KSn3SbTe5 (space group R3m); HSE06; calculated band gap: 0.34 eV
BiAsO3 (space group P2_1/m); r²SCAN; density: 7.59 g/cm³; energy above competing phases: 44 meV/atom; cohesive energy: 4.03 eV/atom
Na2TbTlPb4 (space group P4/mmm); a learned potential, Reuss's bound at 300 K, on a structure that the potential relaxed and DFT didn't; Reuss bulk modulus at 300 K by a learned potential: 36.6 GPa
Ra2NiCl6 (space group Fm-3m); r²SCAN+rVV10; volume: 25.1 Å³/atom
MgRhBi (space group P-62m); a learned potential, which relaxed it where DFT didn't; volume, as a learned potential alone relaxes it: 19.32 Å³ per atom; formation energy, as a learned potential alone relaxes it: -0.281 eV per atom; energy above rivals, as a learned potential alone relaxes it: 83 meV per atom
TlAuSe (space group Cmcm); r²SCAN, of the electrons alone, at long wavelengths; birefringence: 0.367; refractive index: 3.160
SrHfO3 (space group P4/mbm); r²SCAN; density: 7.61 g/cm³; energy above competing phases: 13 meV/atom; cohesive energy: 6.97 eV/atom; vs expt.: SrHfO3 (perovskite): density = 7.74 g/cm³ (from unit-cell volume)
K2CoInH6 (space group Fm-3m); r²SCAN; calculated band gap: 1.04 eV
SrBON (space group P2_1/c); r²SCAN; mean electron mass: 0.65 m_e
BaHSI (space group R3m); r²SCAN+rVV10; density: 3.71 g/cm³; cohesive energy: 3.73 eV/atom
RbPbSnH (space group P3m1); r²SCAN+rVV10; density: 5.62 g/cm³; cohesive energy: 2.63 eV/atom
Pd2O (space group Pn-3m); r²SCAN; density: 8.48 g/cm³; energy above competing phases: 141 meV/atom; states at Fermi level: 0.41 per eV per atom
RbAgClF2 (space group I4/mcm); r²SCAN+rVV10; least plasma energy over polarisations: 1.50 eV
NaZn2GaTe4 (space group I-42m); r²SCAN+rVV10; mean mass of the heavier carrier: 0.69 mₑ
Ca2CdSb2 (space group Cmc2_1); r²SCAN+rVV10; static permittivity: 22.4
Pa3Te (space group Pm-3m); anisotropic Eliashberg theory in PBEsol; superconducting temperature by anisotropic Eliashberg theory: 0.0 K
CsAuO (space group I4/mmm); r²SCAN; net moment: 0.00 μB/atom
ScFeGa4Si (space group P4/mmm); r²SCAN; root-mean-square Fermi velocity: 5.18 10⁵ m/s
MgC2O4 (space group P2_1/c); HSE06; electronic permittivity: 2.57; lowest optical vibration at Γ: 99 cm⁻¹; highest vibration at Γ, with the longitudinal shift: 1834 cm⁻¹
ZnSbBr4 (space group P-42c); r²SCAN+rVV10, for the best-conducting or the mean polarisation; energy of the lowest plasmon for the best-conducting or the mean polarisation: 2.01 eV
Hg3ZrTe2Br6 (space group P2_1/c); r²SCAN+rVV10; volume: 31.8 Å³/atom
RbTaF6 (space group R-3); r²SCAN; energy of formation: -3.51 eV/atom
AcC6 (space group P6/mmm); r²SCAN; net moment: 0.00 μB/atom
PbIBr (space group Aem2); rev-vdW-DF2; calculated least direct gap: 2.42 eV
SrAs (space group P-62m), temperature: 300, grain: 50; Boltzmann equation in PET-MAD, on a structure that the potential relaxed and DFT didn't; mean lattice thermal conductivity at 300 K by the Boltzmann equation in a learned potential: 3.43 W/(m K); lattice thermal conductivity in its best direction at 300 K by the Boltzmann equation in a learned potential: 3.56 W/(m K); lattice thermal conductivity in its worst direction at 300 K by the Boltzmann equation in a learned potential: 3.36 W/(m K); ratio of the best direction's lattice thermal conductivity to the worst's at 300 K by the Boltzmann equation in a learned potential: 1.06; mean lattice thermal conductivity with one isotope of each element at 300 K by the Boltzmann equation in a learned potential: 3.44 W/(m K); mean width of the phonons, as a share of their frequency, at 300 K by the Boltzmann equation in a learned potential: 1.3 %
Cd2SiS4 (space group I-42m); r²SCAN+rVV10; density: 3.73 g/cm³; energy above competing phases: 7 meV/atom; cohesive energy: 3.61 eV/atom
Ba3Ag2Te6 (space group Imm2); r²SCAN+rVV10; energy of formation: -1.22 eV/atom
LiPdGa (space group F-43m); r²SCAN; volume: 16.9 Å³/atom
NaAlSnS4 (space group I-4); LDA; largest longitudinal piezoelectric stress coefficient: 0.46 C/m²; hydrostatic piezoelectric coefficient: 0.0 pC/N; largest coupling of a longitudinal thickness vibration: 7.4 %; largest coupling of a shear thickness vibration: 32.2 %; largest transverse coefficient e31,f of a clamped film: 1.00 C/m²; largest harvesting figure e31,f²/ε: 10.6 GPa
Ca3Au3SnP2 (space group P-62m); r²SCAN; density: 7.84 g/cm³; cohesive energy: 3.82 eV/atom; states at Fermi level: 0.18 per eV per atom
InGa3SeS3 (space group P3m1); r²SCAN with independent particles and rev-vdW-DF2's gap, where absorption reaches 1 per μm; photon energy at which absorption reaches 1 per μm: 1.36 eV
Gd2SnS2Br4 (space group P-3m1); r²SCAN+rVV10; energy of formation: -1.74 eV/atom